AlInSc<sub>3</sub>N<sub>5</sub> (I4mm) by DFT (PBEsol) (remark: doubtful: the gap is so narrow that the bands may be inverted) -> hole mass (harmonic mean over directions) 0.331 m_e
CuTeBr (Fddd), ultrathin sheet, 2 layers by PBE+D3(BJ) -> hole mass (harmonic mean over directions) 1.550 m_e